Computed values

hexagonal AgGeY (space group No. 189), under uniaxial strain of -3% in the [112̄0] direction by DFT-PBEsol → energy relative to the unstrained cell 7.549 meV/atom, uniaxial stress, positive in tension -4.079 GPa